Calculated properties

diffusion of S along the Rh(111)–TaN(0001) coincidence boundary, with Ta-terminated WC-type TaN, matched at 16:13 surface cells, rotated by 13.9°, TaN strained by 1.5% and 1.5% by DFT-PBEsol (remark: the same calculation in r2SCAN missed its lab check; an idealized interface) → energy of the substitutional S above the most stable state of S there 0.00 eV
O-substituted 4H-SiC (P63mc, 2.78% of C atoms replaced, dopant density 1.3×10²¹ cm⁻³), periodic array of neutral dopants, site beside 4 Si (quasi-cubic), at the undoped r2SCAN lattice, site symmetry m by DFT-r2SCAN (remark: not checked against measurements; another form is close in energy, and other methods may prefer it) → lattice strain along c if the cell were freed 0.276 %, lattice strain perpendicular to c if the cell were freed 0.059 %, linear lattice strain per dopant density 0.98 Å³, calculated change in the band gap from the dopants' lattice strain alone -0.011 eV
isolated-molecule (gas-phase) reaction V(N(CH3)2)4 + HCOOH → V(N(CH3)2)3(HCOO) + HN(CH3)2 by PBE0-D3(BJ)//ωB97X-D3(BJ) (remark: the same calculation in ωB97M-V missed its lab check on transition metals' reaction enthalpies) → reaction enthalpy at 298 K -57.1 kJ/mol
clean zincblende ZnS(110), etch step Br2(g) → Br (on 1 S) + Br (on 2 Zn) (Br2 breaking its Br-Br bond), 1.22 nm² cell by transition-state theory on rev-vdW-DF2//r²SCAN+rVV10 (remark: not checked against measurements; a lower path may exist) → log10 of the rate of crossing the barrier in s⁻¹ (from the gas at 1 Torr, per free site, 600 °C) 4.0, log10 of the rate constant of crossing the barrier in s⁻¹ (from the adsorbed state, 25 °C) 5.6, log10 of the rate constant of crossing the barrier in s⁻¹ (from the adsorbed state, 250 °C) 8.7, log10 of the rate constant of crossing the barrier in s⁻¹ (from the adsorbed state, 600 °C) 10.3
W (space group Pm-3n, cubic), Zr impurity by DFT-r2SCAN (remark: this method missed its lab check on differences between solutes) → equilibrium activation energy of diffusion by vacancies, from its most stable site 6.90 eV
zincblende GaP, chromium-for-gallium substitution, charge 0, spin 3/2, about C3v symmetry, nucleus: P with 4 Ga at 2.35 to 2.36 Å, 5.9 Å from the atom with the most spin, mean of 3 alike by DFT-HSE06 → net spin on the atom (in its Voronoi cell) 0.003 electrons, net s spin on the atom (in its PAW sphere) 0.001 electrons, net p spin on the atom (in its PAW sphere) 0.001 electrons
MgAl2O4 spinel, tungsten-for-magnesium substitution, with the pure elements as reservoirs by r²SCAN with HSE06 band edges (remark: not checked against measurements) → formation energy with Fermi level in mid gap 6.20 eV, most stable charge with Fermi level in mid gap 2 e
an extra In atom in amorphous CaMgSi2O6, charge +1, mean over cells by r²SCAN+rVV10 on r²SCAN geometries (remark: not checked against measurements; a learned potential made the glass; a lower path may be missing) → barrier to migrate 10 Å from its lowest site 2.37 eV
ZrSi2 (space group Cmcm, orthorhombic), magnesium at an interstitial site by optB86b-vdW on r²SCAN geometries (remark: not checked against measurements) → solution energy (against bulk Mg) 3.24 eV
fluorinated α-Al2O3 (0001) surface with 15.3 bridging F/nm², after uptake of 5.8 HF/nm², 1.37 nm² cell by rev-vdW-DF2//r²SCAN+rVV10 (remark: a rebuilt layer, which a real surface needn't reach) → shift of the vacuum level from the unmodified surface (against the potential deep in the slab) -0.89 eV
Pd(111) with 1.0 Cl per nm² on its terrace, etch step *PdCl + *Cl → PdCl2(g) (the Pd is an adatom, and takes Cl from the terrace), 1.05 nm² cell by RPBE//r²SCAN+rVV10 (remark: not checked against measurements; its electronic state is in doubt; the open-shell product is less sure) → reaction energy (to the separated products) 2.05 eV, desorption energy of the gaseous product 2.45 eV
reaction TiCpCl3* + SiI3* → TiCpCl2* + SiClI3* on Si/Ti-terminated Ti5Si3(0001) by harmonic transition-state theory on r²SCAN+rVV10//rev-vdW-DF2 (remark: the same calculation in rev-vdW-DF2 missed its lab check on barriers; run without spin, with rev-vdW-DF2's change with spin added; the program warned about an electronic state; the path may rise further; a much lower path may exist; only an estimate, as no saddle converged; further bonds break past the saddle) → log10 of the forward rate constant in s⁻¹ (200 °C, per site at unit coverages) -9.6, log10 of the forward rate constant in s⁻¹ (300 °C, per site at unit coverages) -5.7, log10 of the forward rate constant in s⁻¹ (400 °C, per site at unit coverages) -3.0
Si dangling-bond site backed by three C and substituted with N, near the SiO2/4H-SiC(11-20) interface, 0.8 Å into the 4H-SiC from interface 2 by TASK (remark: one site in one model; a metastable level in HSE06; the same calculation in HSE06 missed its lab check) → transition level above valence band of 4H-SiC (0/-1) 2.77 eV, transition level above valence band of 4H-SiC (-1/-2) 2.94 eV
non-crystalline In-Ga oxide of metal composition In:Ga = 2:1, O atom (bonded to 4 In; 3.30 Å from the defect) at interstitial H (charge -1; as H on metal; nearest metals In at 1.9 Å, In at 1.9 Å, Ga at 2.6 Å, In at 3.2 Å and Ga at 3.3 Å) by LAK on r²SCAN geometries (remark: such values missed their lab check; a learned potential made the glass; usually not the lowest form at this charge; includes a lasting rearrangement of the glass; the sign means little, as η is near 1) → quadrupole coupling C_Q of ¹⁷O -2.30 MHz
gas-phase ligand exchange Cu(dmap)2 + SiH3N(CH3)2 → Cu(N(CH3)2)(dmap) + SiH3OCH(CH2N(CH3)2)(CH3), dmap: 1-dimethylamino-2-propoxide by PBE0-D3(BJ)//ωB97X-D3(BJ) (remark: not checked against measurements) → reaction enthalpy at 298 K 48.4 kJ/mol
InGaZnO4:Ge (R3m) at a doping concentration of 4.9×10²⁰ cm⁻³ (4% of In replaced), crystal with Ga and Zn in separate layers, periodic array of neutral dopants, at the undoped r2SCAN lattice, no spin-orbit coupling by DFT-r2SCAN (remark: the same calculation in HSE06 missed its lab check) → calculated change in the band gap on doping (between the host-like band edges) -0.067 eV
non-crystalline Ga-Zn oxide of metal composition Ga:Zn = 2:1, Ga atom (bonded to 5 O; 3.92 Å from the defect) at interstitial H (charge -1; as a hydroxyl; nearest metals Ga at 2.5 Å, Ga at 2.5 Å, Ga at 2.6 Å, Ga at 3.0 Å and Ga at 3.1 Å) by DFT-r2SCAN (remark: not checked against measurements; a learned potential made the glass; metals trap two of the electrons; includes a lasting rearrangement of the glass; without the cell's charged background, about 0.2 eV higher per unit of positive charge; with the core hole its sign may differ) → initial-state Ga 1s binding-energy shift (relative to its element's mean in the defect-free film) -0.01 eV, initial-state Ga 1s binding-energy shift (relative to the same atom without the defect) 0.35 eV
gaseous SnCl3(OMe), name: trichloro(methoxo)tin by CCSD(T)//ωB97X-D3(BJ) (remark: not checked against measurements) → vertical ionization energy 11.02 eV, adiabatic ionization energy 10.15 eV, vertical electron affinity 0.87 eV, adiabatic electron affinity 2.14 eV, anion vertical detachment energy 3.39 eV
the aqueous cleavage of the Ge-Si bond of Ge(SiH3)(OH)2-SiH3 (a cluster model of SiGe) by OH⁻, 6 further explicit waters, etchant at 1 mol/L, associative path by LC-ωPBE-D3(BJ)/SMD//B3LYP-D4 (remark: this method missed its lab check) → Gibbs energy of the product complex relative to the separated reactants (25 °C) -22.9 kJ/mol
a-InGaZnO (In:Ga:Zn = 1:3:6), O atom (bonded to 2 Ga and 1 Zn; 3.02 Å from the defect) at an O vacancy (charge 0; the missing O was bonded to 2 Ga and 2 Zn; nearest metals Ga at 1.5 Å, Zn at 1.6 Å, Zn at 2.3 Å, Ga at 2.7 Å and Ga at 3.5 Å) by DFT-r2SCAN (remark: not checked against measurements; a learned potential made the glass; with the core hole its sign may differ) → initial-state O 1s binding-energy shift (relative to its element's mean in the defect-free film) 0.49 eV, initial-state O 1s binding-energy shift (relative to the same atom without the defect) -0.11 eV
zincblende GaAs, tungsten-for-gallium substitution, net spin 2 μB at charge +1 and 1 μB at charge 0 by DFT-r2SCAN (remark: the spin is unsure; such energies were too low in their lab check) → vertical emission energy if radiative (electron capture at charge +1) 0.13 eV, vertical photoionization energy (electron release from charge 0) 0.26 eV, vertical emission energy if radiative (hole capture at charge 0) 0.70 eV, vertical photoionization energy (hole release from charge +1) 0.83 eV
S-decorated Σ9 (114)[1-10] symmetric tilt grain boundary in fcc Ir, interstitial, 0.8 solute atoms per nm² by PBEsol+SOC + Landauer transport (remark: the same calculation in r2SCAN missed its lab check on pure metals' clean boundaries; a lower structure may exist; may not be converged) → specific resistance added to the clean boundary's 0.026 fΩ m², specific resistance 0.610 fΩ m², mean electron reflection probability 54.2 %, Landauer conductance per area 0.8893 ×10¹⁵ S/m²
polar Pca2₁ Hf0.75Zr0.25O2 containing Ca on 3.12% of cation sites together with compensating O-site vacancies on 1.56% of O sites, stress-free, one quasi-random Hf23Zr8CaO63 cell, single domain, axis 1 the long one and 3 along the polarization as counted from fluorite by DFT-HSE06 (remark: not checked against measurements) → piezoelectric constant d33 -1.4 pm/V, piezoelectric constant d31 -3.3 pm/V, piezoelectric constant d32 -2.1 pm/V, piezoelectric constant d15 -3.3 pm/V, piezoelectric constant d24 5.7 pm/V, piezoelectric constant d33,f of a clamped film (along c) -2.92 pm/V
clean Mo(110), band of the symmetric Mo-N stretch of N bonded to two C and two Mo (mixed with the motion of the slab's own bonds; one mode per cell) at the reacting site before the step NMe2* → NMe* + CH3* (earlier: NMe2 is adsorbed alone), 1.1 nm² cell by r²SCAN+rVV10 (remark: not checked against measurements) → infrared intensity (per cell, field normal to the surface) 2.0 km/mol
the reactant complex of the gas-phase ligand exchange TiCpCl3 + AlCl3 → TiCl4 + AlCpCl2, singlet by r²SCAN-D4//ωB97X-D3(BJ) (remark: not checked against measurements) → enthalpy at 298 K relative to the separated reactants -69.7 kJ/mol
hydroxylated (101) face of α-cristobalite (SiO2) bearing 4.9 Q³ silanols per nm², etch step (*O)3SiF + HF(g) → (*O)2SiF2 + *OH (HF breaking the Si-O back bond; biaxially strained by +2%), 1.70 nm² cell by RPBE//r²SCAN+rVV10 (remark: not checked against measurements) → adsorption energy before reaction (negative if bound) -0.40 eV, reaction energy (from the separated reactants to the product) 0.43 eV, reaction energy (from the separated reactants to the product, at the best site found) -0.05 eV
non-crystalline In-Zn oxide of metal composition In:Zn = 2:1, In atom (bonded to 5 O; to 6 O without the defect; 2.61 Å from the defect) at interstitial H (charge -1; as a hydroxyl; nearest metals In at 2.5 Å, Zn at 2.5 Å, In at 2.6 Å, In at 2.7 Å and In at 3.0 Å) by HSE06 on r²SCAN geometries (remark: such values missed their lab check, which had only other elements; a learned potential made the glass; it may ionize in a larger cell; metals trap two of the electrons, and in HSE06 such forms are almost never as stable as charge +1) → quadrupole coupling C_Q of ¹¹⁵In 266 MHz
Nb(110) surface carrying 6.5 adsorbed nitrogen atoms per nm², with no termination before adsorption, reaction NH3(g) → N(surface) + 3/2 H2(g), 0.92 nm² cell by rev-vdW-DF2//r²SCAN+rVV10 (remark: r2SCAN+rVV10 missed its lab check; a rebuilt layer, which a real surface needn't reach) → mean reaction energy (from zero up to this coverage) -1.84 eV
hydroxylated m-HfO2(-111) slab carrying 2.3 terminal OH, 2.3 bridging OH and 2.3 H2O per square nanometre, reaction O-H* + WF6 → O-WF5* + HF (first ligand exchange), 1.31 nm² cell by r²SCAN+rVV10 (remark: this method missed its lab check on barriers; a higher saddle may lie on the way) → activation barrier (from the adsorbed state) 1.11 eV, transition-state energy (relative to the separated reactants) -1.68 eV
H-Si(110) surface with each top Si atom singly terminated, etch step (*Si)SiF3 → *SiF + SiF2(g) (SiF2 leaving; once the site has reacted with 2 HF), 1.25 nm² cell by RPBE//r²SCAN+rVV10 (remark: r2SCAN+rVV10 missed its lab check on desorption; may include the relief of strain in an etched pit) → reaction energy (to the separated products) -0.28 eV, desorption energy of the gaseous product -0.10 eV
4H-SiC, sulfur-for-carbon substitution neighboring a beryllium-for-silicon substitution, in its lowest form at each charge by DFT-HSE06 (remark: not checked against measurements) → transition level above valence band (+1/0) 0.09 eV, pressure coefficient of the transition level's height above the valence band (+1/0) -4 meV/GPa, pressure coefficient of the transition level's depth below the conduction band (+1/0) 6 meV/GPa
isolated Cu adatom on 2 ML of pseudomorphic Cu on Pt(111) by transition-state theory on r²SCAN+rVV10 with PBEsol's prefactor (remark: not checked against measurements; it's partly embedded in the top layer; the slab's magnetism may be an artefact; the added element's arrangement is assumed; the prefactor is assumed, and may be tenfold off) → rate per path of exchange with a surface atom (25 °C) 1.3e+11 s⁻¹